First-principles data

With DFT-HSE06, we obtain for AlGa3PSb3 [Pmm2] a formation energy of -0.30 eV/atom.
With SCAN, we obtain for AgW3 [Pm-3m] a formation energy of 0.58 eV/atom.
Calculations on LaP2Zn2 [I4/mmm] (lattice parameters set to LaCu2P2 values) with DFT-PBEsol yield a calculated band gap of 0.00 eV.
With HSEsol, we obtain for CdScSn [Cmcm] a volume of 21.7 Å³/atom.
With DFT-PBEsol, we obtain for AcCsSeTe [R3m] (-0.8% strain applied along the [0001] axis) a lowest optical phonon at the zone centre (negative if imaginary) of 49.30 cm⁻¹.
Calculations on zinc-blende GaSb [F-43m] with AFQMC yield a cohesive energy of 3.119 eV/atom. Measurements on it find a cohesive energy of 580 kJ/mol (zinc blende).
With DFT-r2SCAN, we obtain for CuLi2RbS2 [I4/mmm] a formation energy of -1.16 eV/atom.
With DFT-r2SCAN, we obtain for Co8GeSn [C2/m] a formation energy of 0.23 eV/atom.